DFT results

r2SCAN meta-GGA gives monoclinic NiLu2Ge6 in C2/m, No. 12 a volume of 18.2 A^3/atom.
r2SCAN+rVV10 predicts that AgBeAlSe3 in P21 has a crystal density of 4.87 g cm⁻³, a ΔE vs. competing phases of 29 meV atom⁻¹ and a cohesive energy per atom of 3.91 eV atom⁻¹.
r2SCAN+rVV10 predicts that monoclinic BiK3O in Cm, No. 8 has a shear modulus of elasticity of 9 GPa and an E of 22 GPa.
r2SCAN meta-GGA gives KPb7Mo8O32 in I-4 a crystal density of 6.46 g cm⁻³, a ΔE vs. competing phases of 17 meV atom⁻¹, a cohesive energy per atom of 5.23 eV atom⁻¹ and a density of states at the Fermi level of 0.18 per eV per atom.
r2SCAN meta-GGA gives tetragonal Y3Si in P4_2/n, No. 86 a max. atomic moment of 0.21 μB, a magnetisation μ_0M of 0.00 T, a modulus of the electron spin polarization P(E_F) of 0.00 % and an energy change from FM to the most stable non-FM ordering of -14 meV per magnetic atom.
r2SCAN meta-GGA gives hexagonal Al2Nb3C2 in P6_3/mmc, No. 194 a K_0 of 170 GPa.
r2SCAN meta-GGA predicts that Ti4Pt2CN2 in P-3m1 has a volume of 11.8 A^3/atom.
r2SCAN meta-GGA gives orthorhombic Ti3BO in Pnma, No. 62 a ΔH_f of -1.56 eV atom⁻¹.
r2SCAN meta-GGA gives orthorhombic IrWSi in Pnma, No. 62 a ΔH_f of -0.40 eV atom⁻¹.
r2SCAN+rVV10 gives Sn2Te2Se in C2/m a magnetic moment of 0.00 μB per atom.
r2SCAN+U predicts that orthorhombic CrFeMg14O16 in Pmmm, No. 47 has a max. atomic moment of 3.43 μB, a magnetisation μ_0M of 0.00 T and an energy change from FM to the most stable non-FM ordering of -17 meV per magnetic atom.
r2SCAN+rVV10 predicts that the (01-15) surface of Li2BaMg2Si2 in R-3m has a surface energy per unit area of 0.82 J/m².
r2SCAN meta-GGA gives the (011) facet of monoclinic Li2Te2O5 in P2_1, No. 4 a surface energy per unit area of 0.29 J/m².
GGA-PBEsol predicts that orthorhombic ReMo11Al8N24 in Amm2, No. 38 (rich: N) has a surface energy of the most stable facet and termination in the N-rich limit of 1.65 J/m² and an electron work function for the energetically most favorable surface orientation and termination in the nitrogen-rich limit of 4.74 eV.
HSE06 hybrid DFT predicts that rhombohedral Sc2Ba4Si2O11 in R-3m, No. 166 has a volume of 14.4 A^3/atom.
r2SCAN meta-GGA gives neutral V_Bi in rhombohedral perovskite AlBiO3 (Bi-rich limit) a defect formation enthalpy ΔH_f of 6.54 eV.
r2SCAN meta-GGA predicts that monoclinic Hf4Y3N8 in C2/m, No. 12 has a ΔH_f of -1.94 eV atom⁻¹.
r2SCAN meta-GGA gives hexagonal AlFe2Ta4 in P6/mmm, No. 191 a crystal density of 13.17 g cm⁻³, a ΔE vs. competing phases of 30 meV atom⁻¹, a cohesive energy per atom of 6.55 eV atom⁻¹ and a density of states at the Fermi level of 0.60 per eV per atom.
r2SCAN meta-GGA predicts that orthorhombic AgCaGe in Pnma, No. 62 has a ΔH_f of -0.49 eV atom⁻¹.
r2SCAN+rVV10 predicts that trigonal Zn3As2 in P-3m1, No. 164 has a crystal density of 6.37 g cm⁻³, a cohesive energy per atom of 2.34 eV atom⁻¹ and a density of states at the Fermi level of 0.199 per eV per atom. Experimentally, Zn3As2 (phase not stated) has a density of 5.528 g/cm³ (298 K).
r2SCAN+U+rVV10 gives trigonal GaInMnS4 in P3m1, No. 156 a K_0 of 53 GPa.
r2SCAN meta-GGA gives Sc4InN3 in P63/mmc a ΔH_f of -1.78 eV atom⁻¹.
r2SCAN+rVV10 gives orthorhombic Bi2ZrSc in Pnnm, No. 58 a crystal density of 8.49 g cm⁻³, a ΔE vs. competing phases of 32 meV atom⁻¹, a cohesive energy per atom of 4.48 eV atom⁻¹ and a density of states at the Fermi level of 0.50 per eV per atom.
r2SCAN meta-GGA gives the (001) surface of MnFe4Co2Al in Pmma a surface energy per unit area of 1.38 J/m².